1. ZnCd5Se3Te2S [No. 6]: DFT-r2SCAN conduction-band effective mass 0.10 m_e
2. In2ZrI6 [No. 148]: DFT-r2SCAN conduction-band effective mass 1.48 m_e